Computed values

crystal	symmetry	functional	result
RuOsTe₄	P2/m, no. 10	r2SCAN meta-GGA	nearest-neighbour Os–Te distance 2.64 angstrom; nearest-neighbour Ru–Te distance 2.64 angstrom
CaLaO₂I	P2₁/m, no. 11	r2SCAN+rVV10	nearest-neighbour La–O distance 2.22 angstrom; nearest-neighbour Ca–O distance 2.26 angstrom; nearest-neighbour Ca–I distance 3.33 angstrom